First-principles data

r2SCAN+rVV10 run on cubic Rb₈O₃ (space group #221) finished: magnetic moment = 0.00 μB per atom
r2SCAN+rVV10 run on calcite-type FeBO3 (space group R-3c) finished: mass density = 4.29 g/cm^3, energy above the convex hull of competing phases = -3 meV atom⁻¹, atomisation energy per atom = 6.12 eV per atom; vs lab value: density 4.28 g/cm³ (trigonal, 298 K, X-ray density)